ZnO, Al_Zn–Cu_Zn center, charge 0 / DFT (r2SCAN) / Bader atomic charge at a single Zn site (distance to defect centre: 2.8 Å) 1.28 e / net Bader charge of one oxygen atom located 3.4 Å from the center of the defect, for the lower-valued of 2 kinds of site there -1.44 e / Bader charge of one O atom 3.4 Å from the defect center (higher value of the 2 types at that distance) -1.24 e / Bader atomic charge at a single Zn site (distance to defect centre: 3.5 Å) 1.27 e / Bader atomic charge at a single Zn site (distance to defect centre: 4.0 Å) 1.26 e / Bader atomic charge at a single Zn site (distance to defect centre: 4.1 Å) 1.27 e